Q: What does r2SCAN+U+rVV10 give for SrMnInBr5 (C2/c)?
A: The nearest neighbours (Mn–Br) is 2.52 Å, the nearest neighbours (Sr–Br) is 2.94 Å and the nearest neighbours (In–Br) is 3.07 Å.